First-principles data

tetragonal BaAgZnSb$_2$ [I-4m2, no. 119] / r²SCAN+rVV10 / interband ε2 (0.5 eV): 31 / interband ε2 (0.75 eV): 13 / interband ε2 (1 eV): 8.3 / interband ε2 (1.25 eV): 8.7 / interband ε2 (1.5 eV): 9.0 / interband ε2 (2 eV): 11
orthorhombic Ag$_3$Al$_4$ [Imm2, no. 44] / r²SCAN / interband ε2 (0.5 eV): 142 / interband ε2 (0.75 eV): 80 / interband ε2 (1 eV): 54 / interband ε2 (1.25 eV): 34 / interband ε2 (1.5 eV): 22 / interband ε2 (2 eV): 24
tetragonal Ta$_2$Ru$_5$SnB$_2$ [P4/mbm, no. 127] / r²SCAN / interband ε2 (3 eV): 25 / interband ε2 (5 eV): 15
rhombohedral Rb$_3$CoAg$_2$H$_9$ [R-3m, no. 166] / r²SCAN / interband ε2 (3 eV): 4.4 / interband ε2 (5 eV): 2.4
hexagonal LaRu$_2$Zn$_3$ [P6/mmm, no. 191] / r²SCAN / interband ε2 (0.5 eV): 137 / interband ε2 (0.75 eV): 75 / interband ε2 (1 eV): 44 / interband ε2 (1.25 eV): 38 / interband ε2 (1.5 eV): 31 / interband ε2 (2 eV): 19
tetragonal SrLaMg$_2$Ni [P4/mmm, no. 123] / r²SCAN / interband ε2 (3 eV): 11 / interband ε2 (5 eV): 4.4
tetragonal TiPdIn$_2$ [P4/mmm, no. 123] / r²SCAN / interband ε2 (0.5 eV): 43 / interband ε2 (0.75 eV): 42 / interband ε2 (1 eV): 33 / interband ε2 (1.25 eV): 29 / interband ε2 (1.5 eV): 22 / interband ε2 (2 eV): 14
cubic Rb$_3$Hg$_4$F$_{12}$ [Im-3, no. 204] / r²SCAN / interband ε2 (3 eV): 0.01 / interband ε2 (5 eV): 3.0
monoclinic Ca$_2$LaAu$_2$ [P2$_1$/m, no. 11] / r²SCAN / interband ε2 (0.5 eV): 61 / interband ε2 (0.75 eV): 35 / interband ε2 (1 eV): 30 / interband ε2 (1.25 eV): 28 / interband ε2 (1.5 eV): 22 / interband ε2 (2 eV): 11
monoclinic MgCu$_3$Al$_9$ [C2/m, no. 12] / r²SCAN / interband ε2 (0.5 eV): 194 / interband ε2 (0.75 eV): 134 / interband ε2 (1 eV): 90 / interband ε2 (1.25 eV): 68 / interband ε2 (1.5 eV): 51 / interband ε2 (2 eV): 33
orthorhombic Y$_2$Pt$_9$Al [Cmmm, no. 65] / r²SCAN / interband ε2 (0.5 eV): 80 / interband ε2 (0.75 eV): 55 / interband ε2 (1 eV): 46 / interband ε2 (1.25 eV): 41 / interband ε2 (1.5 eV): 28 / interband ε2 (2 eV): 24
trigonal Sr$_6$Pd$_2$Au [P-31m, no. 162] / r²SCAN / interband ε2 (0.5 eV): 48 / interband ε2 (0.75 eV): 39 / interband ε2 (1 eV): 30 / interband ε2 (1.25 eV): 22 / interband ε2 (1.5 eV): 19 / interband ε2 (2 eV): 8.8
rhombohedral Ba$_2$Pd$_6$InAs [R-3m, no. 166] / r²SCAN / interband ε2 (0.5 eV): 31 / interband ε2 (0.75 eV): 37 / interband ε2 (1 eV): 33 / interband ε2 (1.25 eV): 24 / interband ε2 (1.5 eV): 19 / interband ε2 (2 eV): 16
orthorhombic La$_2$Pt$_3$As [Fmmm, no. 69] / r²SCAN / interband ε2 (3 eV): 14 / interband ε2 (5 eV): 8.7
YNi3Zn2 [Cmmm] / r²SCAN / interband ε2 (0.5 eV): 92 / interband ε2 (0.75 eV): 58 / interband ε2 (1 eV): 34 / interband ε2 (1.25 eV): 25 / interband ε2 (1.5 eV): 23 / interband ε2 (2 eV): 18
cubic ScHfPdPt [F-43m, no. 216] / r²SCAN / interband ε2 (3 eV): 3.2 / interband ε2 (5 eV): 16